Simulation summary

When an O atom (in C2H4O2; bonded to C, and to Si of the surface; accepting an H bond from O) of reacted acetic acid (turned into C3H7O2 (with CH3 from the slab, on Si)) on α-cristobalite SiO2(101) with 2.4 OSiMe3 and 2.4 OH per nm² (coverage 0.61 per nm²) is calculated with r2SCAN ΔSCF on r2SCAN+rVV10 geometries (remark: its lab check passed, but had no case like this; one of several forms of this termination; other products may be lower), the O 1s binding energy (referenced to the vacuum level of the adsorbate-free surface, calibrated to one measured line) is 536.88 eV, the O 1s core-level shift with respect to the substrate line is -0.39 eV, the O 1s XPS shift due to initial-state effects, measured from the substrate's own peak is -0.09 eV and the final-state contribution to the O 1s core-level shift relative to the substrate peak is -0.30 eV.